DFT results

Compound  Case  Functional  Remark  Result
S diffusion along the Σ5 (001) twist grain boundary in fcc Ir  -  DFT-PBEsol  the same calculation in r2SCAN missed its lab check; may depend on the cell's width  Em of the S interstitial/interstitialcy along [-130] 1.75 eV
S diffusion along the coincidence interface of Ir(111) with bcc Ta(110)  commensurate 6:5 supercell, rotated 19.5°, with Ta strained 0.8%/-1.3%  DFT-r2SCAN  this method missed its lab check; an idealized interface; metastable, as the host can rebuild around the defect; the defect probably lies lower away from the interface  Em of the S interstitial/interstitialcy along [-101] 0.54 eV; Em of the S interstitial/interstitialcy along [1-21] 0.54 eV
interfacial diffusion of S at the Cu(111)/α-quartz SiO2(0001) coincidence interface with O termination  4:1 supercell match, relative rotation 0°, with the strain (2.8% and 2.8%) applied to SiO2  RPBE  the same calculation in r2SCAN missed its lab check; an idealized interface; may depend on the cell's width  Em of the S interstitial/interstitialcy along [-101] 1.03 eV; Em of the S interstitial/interstitialcy along [1-21] 1.31 eV